1. O/Al(1 ML)/Os/Ir(111) (ε = +1%): BEEF-vdW (VASP, free layers: 2, k points: 12, layers: 4, spin orbit: False) O adsorption energy at 1/4 ML -4.68 eV, upright O vibration at 1/4 ML 464 cm⁻¹
2. insertion reaction of CF2 with the H3CH2Si–NH2 σ bond: CCSD(T) at the basis limit insertion barrier 9.27 kJ/mol, reaction energy -162.35 kJ/mol
3. a (10-14) grain boundary in Ru with O in hole 1 and O in hole 3: LDA (CP2K, on a learned potential's structure) specific resistance 0.774 fΩ m²
4. Ge-site In impurity in the amorphous overlayer of the Ti0.50(Si,Ge)0.50/Si0.5Ge0.5 contact (wide sample #4, site #11, neighbors Ti ×4, Ge ×2, Si ×1): r2SCAN (VASP, unrelaxed, spin orbit: False) segregation energy from the bulk -0.77 eV, shift of the electron barrier 0.002 eV